Computed values

compound	system	theory	remark	Gibbs energy of the fourth transition state relative to the separated reactants (Si-N breaks, 25 °C) [kJ/mol]	Gibbs energy of the product complex relative to the separated reactants (25 °C) [kJ/mol]
breaking of the Si-N bond by F⁻(aq) in silicon nitride modeled as the cluster Si(OH)<sub>3</sub>-NH<sub>2</sub>	1 further explicit water, etchant at 1 mol/L, associative path	ωB97M-V/C-PCM//B3LYP-D4	this method missed its lab check; with so few waters the separated reactants lie too high, so the etchant seems too reactive	10.3	-38.1